gas-phase dissociative electron attachment e⁻ + Ta(NEt)F3 → TaF3 + NEt⁻
functional: r2SCAN-D4//ωB97X-D3(BJ)
remark: not checked against measurements
0 K thermochemical threshold energy: 5.56 eV

electron-induced loss of a singly charged bromine cation from gas-phase WCl2Br3 leaving neutral WCl2Br2 and 2 free electrons
functional: r2SCAN-D4//ωB97X-D3(BJ)
remark: not checked against measurements
0 K thermochemical threshold energy: 14.06 eV

gas-phase dissociative electron attachment e⁻ + GaMe(vinyl) → GaMe + C2H3⁻
functional: ωB97M-V//ωB97X-D3(BJ)
remark: not checked against measurements
0 K thermochemical threshold energy: 1.01 eV

electron-induced loss of a singly charged fluorine cation from gas-phase SiOF(OH) leaving neutral SiO(OH) and 2 free electrons
functional: ωB97M-V//ωB97X-D3(BJ)
remark: not checked against measurements
0 K thermochemical threshold energy: 23.74 eV

dissociative electron capture by Zr(SH) to form Zr + SH⁻ in the gas phase
functional: ωB97M-V//ωB97X-D3(BJ)
remark: not checked against measurements; a ground state's spin is unsure; an atom's spin-orbit lowering may be too small; the neutral has a lower form
0 K thermochemical threshold energy: 1.15 eV

gas-phase dissociative electron attachment e⁻ + MoO2Cl(OiPr) → MoO2Cl + OiPr⁻
functional: r2SCAN-D4//ωB97X-D3(BJ)
remark: not checked against measurements
0 K thermochemical threshold energy: 2.65 eV

electron-induced heterolytic cleavage CF3CH2CF3 → CF3CH2CF2⁺ + F⁻ in the gas phase, parent molecule: 1,1,1,3,3,3-hexafluoropropane
functional: CCSD(T)//ωB97X-D3(BJ)
remark: not checked against measurements
0 K thermochemical threshold energy: 10.32 eV

the gas-phase dissociative ionization e⁻ + RhF → Rh⁺ + F + 2 e⁻
functional: CCSD(T)//ωB97X-D3(BJ)
remark: not checked against measurements; an atom's spin-orbit lowering may be too small
0 K thermochemical threshold energy: 11.39 eV

gas-phase ion-pair formation e⁻ + ZnMe(GeH3) → ZnMe⁺ + GeH3⁻ + e⁻
functional: r2SCAN-D4//ωB97X-D3(BJ)
remark: not checked against measurements
0 K thermochemical threshold energy: 8.67 eV

the gas-phase dissociative electron attachment e⁻ + LiI → Li + I⁻
functional: ωB97M-V//ωB97X-D3(BJ)
remark: not checked against measurements
0 K thermochemical threshold energy: 0.56 eV

electron-impact dissociative attachment of SiHFBrI gas forming SiHFBr and I⁻
functional: ωB97M-V//ωB97X-D3(BJ)
remark: not checked against measurements
0 K thermochemical threshold energy: 0.27 eV

electron-impact ion-pair formation from gas-phase SiCl3(SH) yielding SiCl3⁺ and SH⁻
functional: B2GP-PLYP-D3(BJ)//ωB97X-D3(BJ)
remark: not checked against measurements
0 K thermochemical threshold energy: 9.40 eV